First-principles data

r²SCAN gives BaPd<sub>4</sub>SnAs<sub>2</sub> (P4/mmm, #123) a formation energy of -0.7 eV/atom. r²SCAN+rVV10 gives ZrWMoO<sub>8</sub> (P3m1, #156) a mean electron effective mass of 1.00 m_e. r²SCAN shifted to the HSE06 gap with spin–orbit coupling predicts that SbAtBr<sub>2</sub> (C2/m, #12) has a theoretical onset above band gap of 0.07 eV, an onset of direct absorption at 10 per μm of 2.22 eV, a direct absorption at 589 nm of 4.7 per μm and an efficiency of an ideal solar cell 0.5 μm thick by direct absorption of 24.2 %. r²SCAN+rVV10 gives Ba<sub>3</sub>InBi<sub>3</sub> (Cmce, #64) a mean Bader charge (Ba) of 1.30 e, a mean Bader charge (In) of 0.16 e and a mean Bader charge (Bi) of -1.35 e. HSE06 predicts that BaLa2In2S7 (Pbam) has a theoretical band gap of 2.2 eV. r²SCAN shifted to the HSE06 gap gives LiAgGaF<sub>5</sub> (C2/c, #15) an onset of direct absorption at 1 per μm of 5.86 eV, a theoretical onset above band gap of 1.22 eV, an onset of direct absorption at 10 per μm of 7.95 eV, a direct absorption at 589 nm of 0.00 per μm and an efficiency of an ideal solar cell 0.5 μm thick by direct absorption of 0.0 %. r²SCAN predicts that NbMn4Al (F-43m) has an elastic constant (C11) of 212 GPa, an elastic constant (C12) of 66.8 GPa and an elastic constant (C44) of 92.2 GPa. r²SCAN gives Pt<sub>5</sub>Ge<sub>2</sub> (C2/c, #15) an interband ε2 (3 eV) of 13 and an interband ε2 (5 eV) of 8.4. r²SCAN gives Sr2HfPd3Sb4 (P-4m2) an interband ε2 (0.5 eV) of 21, an interband ε2 (0.75 eV) of 11, an interband ε2 (1 eV) of 11, an interband ε2 (1.25 eV) of 10, an interband ε2 (1.5 eV) of 9.4 and an interband ε2 (2 eV) of 11. r²SCAN gives RhPt<sub>6</sub>Cu (P4/mmm, #123) an absorption of a small sphere in water (400 to 700 nm) of 11 μm²/μm³ and an absorption of a small sphere in water (700 to 1350 nm) of 2.0 μm²/μm³. r²SCAN with spin–orbit coupling predicts that C5H5Br3GaN (P21/c) has a r2SCAN gap with the coupling of 3.86 eV. r²SCAN gives SrRhSn4 (Cmcm) a colour CIELAB (L*) of 83, a colour CIELAB (a*) of 1, a colour CIELAB (b*) of 4 and a colour CIELAB (C*) of 4. r²SCAN predicts that Y<sub>6</sub>SiS<sub>5</sub> (C2/m, #12) has a mean Bader charge (Y) of 1.75 e, a mean Bader charge (Si) of -2.26 e and a mean Bader charge (S) of -1.64 e. r²SCAN predicts that NbNi<sub>2</sub>Pt<sub>8</sub> (C2/m, #12) has a sizes of spin moments (with spin-orbit coupling, Ni) of 0.92 μB, a sizes of spin moments (with spin-orbit coupling, Pt) of 0.13 μB and a net spin moment (with spin-orbit coupling) of 2.62 μB per formula unit. r²SCAN+rVV10 gives MgSn<sub>4</sub>Te<sub>5</sub> (R-3m, #166) an absorption of a small sphere in water (400 to 700 nm) of 8.2 μm²/μm³ and an absorption of a small sphere in water (700 to 1350 nm) of 1.3 μm²/μm³. r²SCAN gives MgAg<sub>2</sub>Al (P4/mmm, #123) a resistivity times mean free path along worst axis of 13.2 ×10⁻¹⁶ Ω m².